Calculated properties

crystal; space group; case; functional; remark; result
In2SeS; -; sheet, -1.2% biaxial strain in its plane; PET-MAD-S 1.6 (machine-learned potential); -; "E(ε) − E(0) 2.464 meV/atom; mean in-plane 2D stress (positive = tensile) -1.004 N/m"
In3AlP2As2; Pmm2; +3% biaxial strain in the (001) plane, other dimensions held; DFT (PBE); doubtful: the gap is so narrow that the bands may be crossed or inverted; computed minimum vertical band gap 0.086 eV
Sr3ReH7; P63/mmc; -3% uniaxial strain along [0001]; MACE-MPA-0 (machine-learned potential); -; V/N 15.2 Å³ per atom
orthorhombic Ba₄Ti₃O₁₀; Cmce; at 9 GPa; B3LYP; -; computed minimum vertical band gap 3.687 eV